First-principles data

[optB88-vdW] monoclinic Ag₃Ir₃Mo₂W₄ (space group Pm), (001) biaxial strain, ε = -3%: DOS within ~0.4 eV of EF = 0.648 states/eV per atom
[DFT-PBEsol] MoSiC2 (space group P3m1), +4.5% biaxial strain in the (11-20) plane, other dimensions held: DOS within ~0.4 eV of EF = 0.483 states/eV per atom, strain-induced change in total energy = 69.68 meV per atom, average in-plane normal stress (+ tensile, − compressive) = 20.52 GPa
[DFT-r2SCAN] orthorhombic Mo₂N₄TaW (space group Pmm2): DOS within ~0.4 eV of EF = 0.451 states/eV per atom
[DFT-r2SCAN] trigonal Al₆OZr₁₀ (space group P3̄1m), (112̄0) biaxial strain, ε = -2.4%: DOS within ~0.4 eV of EF = 0.759 states/eV per atom
[DFT-PBEsol] monoclinic NbS₈Ti₂V (space group P2/m): DOS within ~0.4 eV of EF = 0.476 states/eV per atom, spin polarization near the Fermi level = 27.38 %, maximum site-projected spin moment = 0.806 μB
[DFT (LDA)] trigonal AsB₄Ga₂N₅ (space group P3m1) (remark: doubtful: the k-mesh, or the interpolation on it, may be too coarse): DOS within ~0.4 eV of EF = 0.185 states/eV per atom
[DFT-PBE] Y2CoGa8 (space group P4/mmm), +2.4% biaxial strain in the (110) plane: DOS within ~0.4 eV of EF = 0.343 states/eV per atom
[AM05] Ti3TaSi8 (space group Cm), +1.2% uniaxial strain along [010]: DOS within ~0.4 eV of EF = 0.331 states/eV per atom
[DFT (LDA)] Mg2Pt (space group P6222): DOS within ~0.4 eV of EF = 0.339 states/eV per atom
[DFT-r2SCAN] TaNbMo2Al12 (space group Pmmm), +1.5% biaxial strain in the (001) plane: DOS within ~0.4 eV of EF = 0.373 states/eV per atom, strain-induced change in total energy = 6.843 meV per atom, average in-plane normal stress (+ tensile, − compressive) = 4.588 GPa
[DFT-PBE] tetragonal Mg₇V (space group I4/mmm), (110) biaxial strain, ε = +2.4%: DOS within ~0.4 eV of EF = 0.541 states/eV per atom, maximum site-projected spin moment = 2.531 μB, strain-induced change in total energy = 3.130 meV per atom, average in-plane normal stress (+ tensile, − compressive) = 0.894 GPa
[DFT-r2SCAN] monoclinic C₂SiW (space group Cm), under uniaxial strain of +1% in the [100] direction (remark: doubtful: the average over energy may be far from the value at the Fermi level itself, and can even change the other way): DOS within ~0.4 eV of EF = 0.318 states/eV per atom
[LAK] monoclinic Ge₃Si₇Sn₂ (space group Cm): DOS within ~0.4 eV of EF = 0.149 states/eV per atom
[rVV10] orthorhombic Sn (tin) (space group Immm): DOS within ~0.4 eV of EF = 0.581 states/eV per atom, E − Eβ-Sn = 21.05 meV per atom
[DFT-PBEsol] trigonal Al₂C₄Mo₃Ti₃ (space group P3m1), under an applied pressure of 10 GPa: DOS within ~0.4 eV of EF = 0.391 states/eV per atom
[DFT-PBEsol] orthorhombic Nb₃O₈W (space group Cmmm): DOS within ~0.4 eV of EF = 0.447 states/eV per atom
[DFT-r2SCAN] TaNbRu2 (space group P4mm), +3% biaxial strain in the (110) plane: DOS within ~0.4 eV of EF = 0.747 states/eV per atom, strain-induced change in total energy = 26.45 meV per atom, average in-plane normal stress (+ tensile, − compressive) = 8.369 GPa
[DFT (LDA)] tetragonal As (arsenic) (space group P4/mmm): DOS within ~0.4 eV of EF = 0.353 states/eV per atom, ΔE relative to Pm3̄m = -2.54 meV per atom
[DFT-PBE] hexagonal N₃TaTiW (space group P6̄): DOS within ~0.4 eV of EF = 0.149 states/eV per atom
[optB88-vdW] monoclinic Mo₂Se₆Te₂TiW (space group Cm), (100) biaxial strain, ε = +1%: DOS within ~0.4 eV of EF = 0.348 states/eV per atom
[DFT-PBEsol] rhombohedral Nb₃O₈Ru (space group R3̄) (remark: doubtful: the average over energy may be far from the value at the Fermi level itself, and can even change the other way): DOS within ~0.4 eV of EF = 0.606 states/eV per atom
[DFT-PBE] trigonal Ge₂PbSi (space group P3m1): DOS within ~0.4 eV of EF = 0.172 states/eV per atom
[DFT-PBEsol] thiospinel nickel cobalt sulfide, under uniaxial strain of +3% in the [001] direction: DOS within ~0.4 eV of EF = 0.540 states/eV per atom, strain-induced change in total energy = 6.846 meV per atom, σ (uniaxial, tension positive) = 5.297 GPa
[WC] monoclinic As₂Cl₂NbV (space group P2/m), (010) biaxial strain, ε = +3% (remark: doubtful: the average over energy may be far from the value at the Fermi level itself, and can even change the other way): DOS within ~0.4 eV of EF = 0.445 states/eV per atom
[DFT-PBEsol] Sn4S5Se2Te (space group Cm), +1.5% biaxial strain in the (001) plane: DOS within ~0.4 eV of EF = 0.120 states/eV per atom, strain-induced change in total energy = 2.869 meV per atom, average in-plane normal stress (+ tensile, − compressive) = 1.236 GPa
[WC] rhombohedral N₇NbTi₄Zr₂ (space group R3̄m): DOS within ~0.4 eV of EF = 0.408 states/eV per atom
[DFT-PBE] trigonal CuFe₅Se₆ (space group P3̄m1), under uniaxial strain of -3% in the [112̄0] direction: DOS within ~0.4 eV of EF = 0.974 states/eV per atom, spin polarization near the Fermi level = -37.96 %, maximum site-projected spin moment = 2.338 μB
[AM05] trigonal CoNi₅O₆ (space group P3̄m1): DOS within ~0.4 eV of EF = 0.409 states/eV per atom, spin polarization near the Fermi level = -40.76 %, maximum site-projected spin moment = 2.295 μB
[DFT-PBEsol] VPt2Si3 (space group Pmc21): DOS within ~0.4 eV of EF = 0.333 states/eV per atom
[rev-vdW-DF2] orthorhombic CuSeTeV (space group Pmm2): DOS within ~0.4 eV of EF = 0.961 states/eV per atom, maximum site-projected spin moment = 0.251 μB
[DFT (LDA)] TiV4Si3 (space group I4/mcm) (remark: doubtful: the average over energy may be far from the value at the Fermi level itself, and can even change the other way): DOS within ~0.4 eV of EF = 0.792 states/eV per atom
[DFT (LDA)] trigonal SSe₇VW₃ (space group P3m1): DOS within ~0.4 eV of EF = 0.232 states/eV per atom, spin polarization near the Fermi level = -3.44 %, maximum site-projected spin moment = 0.196 μB